First-principles data

bare hexagonal La2O3(0001), C atom (bonded to O and Mo, and to O of the surface) of intact adsorbed Mo(CO)6, coverage 0.83 per nm²
functional: r2SCAN ΔSCF on r2SCAN+rVV10 geometries
remark: not checked against measurements; a bond of the surface opens
initial-state part of the C 1s shift (relative to C bonded to O and Mo in gaseous hexacarbonylmolybdenum): -0.92 eV